Calculated properties

TlPa(BO3)2 (C2/c) by DFT-HSE06 → calculated band gap 4.74 eV
BaAg₃Sb₂ (C2/m, no. 12) by r²SCAN+rVV10 → ε_1 at 633 nm 9.7, imaginary permittivity ε″ at 633 nm 14
La4AuAl (P21/m) by DFT-r2SCAN → La 5d PDOS at E_F (states/eV/La atom) 1.05, La 4f PDOS at E_F (states/eV/La atom) 0.12, Au 5d PDOS at E_F (states/eV/Au atom) 0.086, Al 3p PDOS at E_F (states/eV/Al atom) 0.48
La₁₀In₃As₃ (P6̄2m, no. 189) by DFT-r2SCAN → free-carrier plasma frequency 1.36 eV, RMS Fermi velocity 1.75 ×10⁵ m/s, ρ_0λ product 51.2 ×10⁻¹⁶ Ω m², minimum unscreened plasma frequency 1.35 eV, ω_p,max 1.37 eV, product of resistivity and electron mean free path along the most favourable axis 51.2 ×10⁻¹⁶ Ω m²
TiNi₉Ga₂ (P4/mmm, no. 123) by DFT-r2SCAN → colour parameter L* 84, CIELAB a* 2, CIE b* 3, C* 4
BaCuAgGe₂ (I4̄m2, no. 119) by DFT-r2SCAN → mean Bader charge on barium atoms 1.25 e, mean Bader charge on copper atoms -0.07 e, mean Bader charge on silver atoms -0.28 e, mean Bader charge on germanium atoms -0.45 e
Sc₃Re₂Si₄ (C2/c, no. 15) by DFT-r2SCAN → DOS at E_F with SOC 0.41 per eV per atom
Zr₂Co₃Ni₄ (Fmmm, no. 69) by DFT-r2SCAN → logarithmic volume derivative of the magnetic moment 1.20, bulk modulus −V(∂P/∂V) 184 GPa
ScPd₆Au (P4/mmm, no. 123) by DFT-r2SCAN → smallest palladium–palladium separation d_min 2.76 Å, d_NN(Pd–Au) 2.78 Å, d_NN(Sc–Pd) 2.78 Å
Ir (P6₃/mmc, no. 194) by DFT-r2SCAN → average volume of iridium atoms by Bader partitioning 14.2 Å^3
Mg₃CdPo₄ (P4̄3m, no. 215) by r²SCAN+rVV10 → cell volume per atom 36.7 Å3/atom
C12H10BrNO (P-1) by r²SCAN with spin–orbit coupling → spin-splitting energy ΔE (VB) 0.00 meV, coefficient α of the SOC-induced valence-band spin splitting 0.00 eV Å, spin-orbit-induced spin splitting in the conduction band 0.00 meV, conduction-band spin-splitting coefficient α 0.00 eV Å
Hf₂Mn₄Ga₃C₃ (C2/c, no. 15) by DFT-r2SCAN → Hf-site V_zz -3.54 ×10²¹ V/m², electric field gradient asymmetry η at the hafnium nucleus 0.28, magnitude of C_Q(Hf) 288 MHz, highest ν_NQR(Hf) 61.3 MHz
Au₃Sn₂Bi (P2₁/m, no. 11) by DFT-HSE06 → calculated band gap 0.00 eV
CaTi4N6 (Cmcm) by DFT-r2SCAN → modulus of elasticity in shear 137 GPa, Young's modulus E 338 GPa, negative ratio of transverse to axial strain 0.24, mass density 4.49 g/cc, bulk modulus −V(∂P/∂V) 211 GPa, Ranganathan–Ostoja-Starzewski anisotropy index 0.22
Ti2RhGe2 (P4/mbm) by DFT-r2SCAN → elastic stiffness C11 304 GPa, elastic stiffness C12 126 GPa, elastic stiffness C13 101 GPa, elastic stiffness C33 232 GPa, elastic stiffness C44 104 GPa, elastic stiffness C66 117 GPa
Mg₃ZnO₄ (R3̄m, no. 166) by DFT-r2SCAN → energy separation ΔE to the next valence band 0.00 eV
BeO (P6₃/m, no. 176) by r²SCAN with spin–orbit coupling → spin-splitting energy ΔE (VB) 0.00 meV, coefficient α of the SOC-induced valence-band spin splitting 0.00 eV Å, spin-orbit-induced spin splitting in the conduction band 0.00 meV, conduction-band spin-splitting coefficient α 0.00 eV Å
Rb₂CaCdCl₆ (Fm3̄m, no. 225) by r²SCAN+rVV10 → d_NN(Cd–Cl) 2.59 Å, d_NN(Ca–Cl) 2.66 Å, d_NN(Rb–Cl) 3.71 Å
BaNi(SeO3)2 (C2/c) by DFT-HSE06 → largest magnitude of the magnetisation integrated over one Ni-centred atomic sphere 1.67 μB
Ti₂₀Ge₉Sb₃ (Pm, no. 6) by DFT-r2SCAN → Ti 3d PDOS at E_F (states/eV/Ti atom) 0.99, Ge 4s PDOS at E_F (states/eV/Ge atom) 0.007, Ge 4p PDOS at E_F (states/eV/Ge atom) 0.068, Sb 5s PDOS at E_F (states/eV/Sb atom) 0.005, Sb 5p PDOS at E_F (states/eV/Sb atom) 0.053
Ti₄NbIr₃ (Pmmm, no. 47) by DFT-r2SCAN → Ti 3d PDOS at E_F (states/eV/Ti atom) 0.51, Nb 4d PDOS at E_F (states/eV/Nb atom) 0.63, Ir 5d PDOS at E_F (states/eV/Ir atom) 0.47
CuRhTe4 (P2/m) by r²SCAN+rVV10 → tellurium 5p occupation number per atom 4.2, Te 5p-band center vs. E_F (occupied states) -3.50 eV
Fr2NaAcI6 (Fm-3m) by r²SCAN+rVV10 shifted to the HSE06 gap → direct-transition absorption onset at α = 10 × 10⁴ cm⁻¹ 4.94 eV, direct contribution to the absorption coefficient at 589 nm 0.00 per μm, ideal solar conversion efficiency of a 0.5 micron thick PV cell without phonon-assisted absorption 0.0 %
Fe2PtCu (P4/mmm) by DFT-r2SCAN → colour parameter L* 83, CIELAB a* -2, CIE b* 7, C* 7
RhPtZn₄Si₂ (P6̄m2, no. 187) by DFT-r2SCAN → average volume of rhodium atoms by Bader partitioning 18.7 Å^3, average volume of platinum atoms by Bader partitioning 22.6 Å^3, average volume of zinc atoms by Bader partitioning 12.5 Å^3, average volume of silicon atoms by Bader partitioning 13.2 Å^3
ErZnGa (P6₃/mmc, no. 194) by DFT-r2SCAN → modulus of elasticity in shear 64.7 GPa, Young's modulus E 155 GPa, negative ratio of transverse to axial strain 0.20, mass density 8.64 g/cc, bulk modulus −V(∂P/∂V) 81.8 GPa, Ranganathan–Ostoja-Starzewski anisotropy index 0.41
Y4RuAl (C2/c) by DFT-r2SCAN → formation enthalpy -0.30 eV/atom
Rb₂TlFeO₄ (I4̄, no. 82) by r²SCAN+U → magnetic moment per atom 0.00 μ_B/atom
SrLaZnRuO₆ (Pc, no. 7) by r²SCAN shifted to the HSE06 gap → long-wavelength refractive index 2.34, ε_∞ 5.50, refractive index at a wavelength of 589 nm 2.50, static electronic birefringence 0.021, birefringence Δn at 589 nm 0.039, Abbe's number 8.7
NaLiSbCl6 (P-31c) by r²SCAN+rVV10 → m_e* in the ab plane 1.8 m_0, m_e*[001] 2.8 m_0
Mn₆Co₅Ga (Cmmm, no. 65) by r²SCAN with spin–orbit coupling → magnetocrystalline anisotropy K 0.28 MJ/m³, magnetocrystalline anisotropy energy 0.024 meV per magnetic atom, magnetocrystalline anisotropy field μ₀H_A 0.33 T, dimensionless magnetic hardness (κ) 0.28, theoretical maximum energy product 478 kJ/m³, spin magnetisation 2.15 T